DFT results

With r2SCAN+rVV10, we obtain for Cu$_3$LiSe$_2$ (No. 12) a volume of 16.6 Å³ per atom. With DFT (r2SCAN), we obtain for AlF$_6$LiSr (LiSAF) a volume of 12.7 Å³ per atom. With r2SCAN+rVV10, we obtain for Cs$_2$Pt$_3$Se$_4$ (No. 69) a density-of-states mass of the electrons of 2.42 mₑ, an electron mass in the lightest direction of 0.59 mₑ, an electron mass in the heaviest direction of 2.08 mₑ, an electrons' distance to the next band at their edge of 0.52 eV, a density-of-states mass of the holes of 0.93 mₑ and a hole mass in the lightest direction of 0.68 mₑ. Calculations on MgPPd (No. 216) with DFT (r2SCAN) yield a volume of 16.9 Å³ per atom. With DFT (r2SCAN), we obtain for NiScSi$_2$ (No. 63) a width of the hyperbolic range of photon energy of 0.00 eV, a chroma C* of 3, a lightness L* of 75, a redness a* of -3, a yellowness b* of 1 and a least plasma energy over polarisations of 3.68 eV. Calculations on Ni$_2$RhSb (No. 123) with DFT (PBE) yield a net magnetic moment of 0.00 μB per atom. Calculations on AlInSe$_3$ (No. 36) with DD-RSH-CAM with spin-orbit coupling yield a calculated band gap of 2.36 eV. Calculations on LuRh2B2 (I4/mmm) with DFT (PBEsol) yield a formation energy of -0.71 eV per atom. Calculations on CeNPRh (No. 129) with DFT (r2SCAN) yield a formation energy of -1.36 eV per atom. Calculations on AlO$_3$Sb (No. 160) with r2SCAN+rVV10 yield a net magnetic moment of 0.00 μB per atom. With r2SCAN+rVV10, we obtain for O$_4$SbV (No. 15) a volume of 12.8 Å³ per atom. Calculations on Br$_4$ClCs (No. 11) with r2SCAN+rVV10 with independent particles and HSE06's gap, at 589 nm yield a birefringence at 589 nm, if that lies below the direct gap of 0.860 and a refractive index at 589 nm, if that lies below the direct gap of 2.21. With DFT (PBEsol), we obtain for NaPb$_2$TbTl$_4$ (No. 139) a volume of 26.8 Å³ per atom. Calculations on HgS$_2$Tl$_2$ (No. 12) with DFT (r2SCAN) yield a volume of 30.2 Å³ per atom. With r2SCAN, of the electrons alone, we obtain for 2H-Te$_2$W a birefringence of 1.336 and a refractive index of 3.801. With DD-RSH-CAM with spin-orbit coupling, we obtain for elpasolite BiCl$_6$Cs$_2$K a calculated excess of the least direct gap over the band gap by DD-RSH-CAM of 0.00 eV.